First-principles data

compound & symmetry & functional & magnetization M [μB/atom] \\
\hline
AlSi$_{3}$C$_{3}$ & P6$_{3}$/mcm & r²SCAN & 0.00 \\
Ag2CdSnTe4 & I-42m & HSE06+D3 & 0.00 \\